DFT results

compound & symmetry & system & theory & remark & step dipole moment per period (positive if it lowers the work function) [D] \\
\hline
Pt & Fm-3m & close-packed step with a triangular microfacet (type B) between (111) terraces, unreconstructed, one layer high, from the vicinal (331) surface with terraces 5.6 Å wide & PBEsol & such dipoles came out smaller than the few measured ones & 0.171 \\
Co & P6_3/mmc & close-packed ledges of alternating A and B character on the (0001) surface plane, unreconstructed, one layer high, from the vicinal (0 1 -1 10) surface with terraces 10.6 Å wide, mean of two alternating steps & r2SCAN+rVV10 on rescaled PBEsol geometries & such dipoles came out smaller than the few measured ones & 0.216 \\
TiN & Fm-3m & type A step edge (close-packed, square-microfaceted) on the titanium-terminated (111) face, unreconstructed, one layer high, from the vicinal (112) surface with terraces 6.9 Å wide, lowest-energy edge termination in PBEsol at midway chemical potentials, whose least coordinated atom is N with 3 neighbours, with 1.3 more N atoms per period than the crystal and its terraces would have & RPBE on rescaled PBEsol geometries & such dipoles came out smaller than the few measured ones & 0.433 \\
W & Im-3m & step edge parallel to [01-1] (vicinal tilt toward (111)) between (211) terraces, unreconstructed, one layer high, from the vicinal (322) surface with terraces 9.1 Å wide & PBEsol & such dipoles came out smaller than the few measured ones & 0.171 \\
Ni & Fm-3m & step running along the [010] direction on the (100) facet, unreconstructed, one layer high, from the vicinal (701) surface with terraces 12.1 Å wide & PBEsol & such dipoles came out smaller than the few measured ones & 0.188 \\
Ir & Fm-3m & step along [001] on the (110) surface, unreconstructed, one layer high, from the vicinal (650) surface with terraces 14.9 Å wide & RPBE on rescaled PBEsol geometries & rough, as it depends on the slab's thickness; such dipoles came out smaller than the few measured ones & 0.016 \\